DFT results

Calculations on WMo3S8 [Imm2] with PET-OMat-S+D3(BJ) (machine-learned potential) yield a lowest ω_opt(Γ) (< 0 if imaginary) of 26.24 cm-1.

With PBEsol, we obtain for a free-standing 2D crystal of MoSeTe (+2.4% biaxial strain in its plane) a lowest ω_opt(Γ) (< 0 if imaginary) of 136.1 cm-1.